DFT results

With PET-OMat-S (machine-learned potential), we obtain for orthorhombic titanium ruthenium cobalt silicide (Ti2RuCoSi2) (space group Pmn2_1, no. 31) a formation energy per atom of -0.80 eV/atom.
With MS0, we obtain for SrWO4 (space group I41/amd) a formation energy per atom of -2.73 eV/atom. In the lab, SrWO4 (I41/a) shows a formation enthalpy of -393 kcal/mol (298 K).
Calculations on tetragonal Lu-Sc-Ru-Al compound LuSc5Ru4Al2 (space group I4/mmm, no. 139) with PET-OMAD-S (machine-learned potential) yield a formation energy per atom of -0.55 eV/atom.
With MACE-MPA-0 (machine-learned potential), we obtain for orthorhombic tantalum molybdenum selenide (TaMo3Se8) (space group Pmm2, no. 25) (remark: doubtful: it includes the strain energy of another functional's geometry) a formation energy per atom of -0.69 eV/atom.